Computed values

GFN1-xTB (tight binding) predicts that Ga3AlO6 [R3] (+0.75% uniaxial strain along [0001]) has a strain energy per atom of 0.331 meV/atom and a σ (uniaxial, tension positive) of 1.378 GPa.
DFT-PBEsol gives ordered ScGa0.5Al0.5O3 [R3, no. 146] (sheared by +2.25% between the [0001] and [1-100] axes) (remark: doubtful) a harmonic mean of the directional hole effective masses of 1.526 m₀.
DFT-PBEsol gives Nb2MoVO8 [Pm, no. 6] ([100] axis strained uniaxially by -2%) a density of states within about 0.4 eV of the Fermi energy of 0.528 states/eV per atom, a spin polarisation in the vicinity of the Fermi level of 17.91 %, a highest spin moment of any atom of 1.358 μ_B, a strain energy per atom of 2.027 meV/atom and a σ (uniaxial, tension positive) of -2.666 GPa.
DFT-PBE gives Sr2HfTiO6 [Pmm2] a me* of 2.17 m₀.
DFT (LDA) predicts that Mn2P [P-62m, no. 189] (non-spin-polarized) (remark: doubtful: it includes the strain energy of another functional's geometry) has an energy difference ΔE with respect to the ferromagnetically initialised state of -1.68 meV per Mn atom.
GFN1-xTB (tight binding) predicts that TaW3Se8 [Pmm2, no. 25] ((010)-plane biaxial strain: +1.5%) has a volume per atom of 19.0 Å³/atom.
DFT-PBE predicts that L12 NbZn3 has a density of states within about 0.2 eV of the Fermi energy of 0.359 states/eV per atom and an avg. Fermi velocity vF of 5.329 10⁵ m/s.
DFT-PBE gives Ta2Nb3C5 [R-3m] a volume per atom of 11.3 Å³/atom.